Calculated properties

| Compound | Symmetry | Theory | Energy relative to the Pnma structure [meV/atom] |
|---|---|---|---|
| CSe<sub>2</sub> | P4<sub>2</sub>/mnm | rVV10 | 22.83 |